Simulation summary

O interstitial near the interface of SiO2 on both c-plane faces of 4H-SiC (model no. 3) (0.7 Å into the amorphous SiO2 from interface 1, the Si face, (0001), of 4H-SiC against SiO2, bonded to 1 C + 1 Si at charge +2, bonded to 2 Si at charge -2, Fermi level at the VBM of 4H-SiC, against O2 molecules) was studied in r2SCAN (remark: one site in one model; a charge may be bound only by the small cell; not checked against measurements), where its formation energy of the defect with charge q = -1 equals -0.61 eV.
Within DD-PBE0, fluorine incorporated in place of oxygen in an amorphous In-Ga-O network (In-to-Ga ratio of 1 to 5) (at an O site originally bonded to Ga at 1.84 Å, Ga at 1.84 Å, Ga at 1.92 Å, Fermi level at the conduction band minimum, against ½F2 and ½O2) (remark: a learned potential made the glass; not checked against measurements; one site in one model; it settled at another place or with other bonds; includes a lasting rearrangement of the glass) is found to have a formation energy at charge +1 of 0.52 eV.
N_O near the a-HfO2/a-InGa3Zn2O8 interface (0.1 Å into the amorphous InGa3Zn2O8 from interface 1, at a site bonded to 2 Hf + 1 In, Fermi level at the VBM of amorphous InGa3Zn2O8, against N2 molecules and O2 molecules) was studied in HSE06 (remark: one site in one model; includes a wider rearrangement of the stack; not converged with the cell's size; not checked against measurements), where its formation energy of the defect with charge q = +5 equals -8.93 eV, its formation energy of the defect with charge q = +4 equals -6.98 eV, its formation energy of the defect with charge q = +3 equals -4.51 eV, its formation energy of the defect with charge q = +2 equals -1.59 eV and its formation energy of the defect with charge q = -1 equals 7.21 eV.
CH3CH2O adsorbed on Mo(110) precovered with 3.6 PF3 per nm² (1.12 nm² cell) was studied in r2SCAN+rVV10//rev-vdW-DF2 (remark: the same calculation in rev-vdW-DF2 missed its lab check on clean surfaces), where its formation energy E_f with respect to gaseous CH4, H2O and H2 equals -0.23 eV and its change in adsorption energy relative to the clean surface (positive = weaker binding) equals -0.09 eV.
Within HISS, a Ga vacancy near the interface of pseudomorphic Al0.25Ga0.75N on GaN(0001) (4.2 Å into the Al0.25Ga0.75N from interface 1, the Ga face, (0001), of GaN against Al0.25Ga0.75N, at a site bonded to 4 N, Fermi level at the VBM of GaN, against α-Ga) (remark: one site in one model; the defect moves or rebonds away from this site; a hybrid's energy for a metal is a doubtful reference; not checked against measurements) is found to have a formation energy of the defect with charge q = +2 of 6.29 eV.
Within optB88-vdW//rev-vdW-DF2, C2H5-precovered Ru(0001) (5.9 C2H5 per nm²) with adsorbed HCO (1.02 nm² cell) (remark: the same calculation in rev-vdW-DF2 missed its lab check on clean surfaces; the layer rearranges into a higher form than its reference, and a lower one may exist; an adsorbed state may be short-lived) is found to have a formation energy E_f with respect to gaseous CH4, H2O and H2 of 1.66 eV and a change in adsorption energy relative to the clean surface (positive = weaker binding) of 0.53 eV.
Pt(CH3)2(CO) on Pt(111) was studied in r2SCAN+rVV10//rev-vdW-DF2 (remark: the same calculation in rev-vdW-DF2 missed its lab check), where its ΔE_f [Pt(s), CH4(g), H2O(g), H2(g) reference] equals 2.47 eV.
CH2C(CH)CH2 adspecies on the Al termination of Ni2Al3(10-11) was studied in r2SCAN+rVV10//rev-vdW-DF2 (remark: the same calculation in rev-vdW-DF2 missed its lab check), where its formation energy referenced to gas-phase CH4 and H2 equals 3.18 eV.